Compound; Space group; System; Functional; Result
ordered W0.25Mo0.75; Fm-3m; -; DFT-r2SCAN; "volumetric mass density 12.47 g/cm³; formation energy with respect to competing phases 1 meV per atom; E_coh 6.22 eV/atom; DOS at EF 0.53 per eV per atom"
MnInO3; P63cm; -; r2SCAN+U; "volumetric mass density 6.25 g/cm³; formation energy with respect to competing phases 0 meV per atom"
Pd8InAl2; C2/m; -; DFT-r2SCAN; "volumetric mass density 10.21 g/cm³; formation energy with respect to competing phases 29 meV per atom; E_coh 4.47 eV/atom; DOS at EF 0.35 per eV per atom"
Li2TiSiO5; P4/nmm; -; DFT-r2SCAN; "volumetric mass density 3.11 g/cm³; formation energy with respect to competing phases -16 meV per atom; E_coh 5.92 eV/atom"
Sr8Hf7GeN16; C2/m; NSP calculation; r2SCANh; volumetric mass density 8.29 g/cm³
CuGa3As2Te2; P-4m2; -; DFT-r2SCAN; "volumetric mass density 5.64 g/cm³; formation energy with respect to competing phases 16 meV per atom; E_coh 3.21 eV/atom"
PdGa8Ge3Br32; C2/m; -; rev-vdW-DF2; "volumetric mass density 4.02 g/cm³; formation energy with respect to competing phases 25 meV per atom"
Sr9Sn3O2; P4/mmm; -; r2SCAN+rVV10; "volumetric mass density 4.68 g/cm³; formation energy with respect to competing phases 41 meV per atom; E_coh 3.77 eV/atom; DOS at EF 0.09 per eV per atom"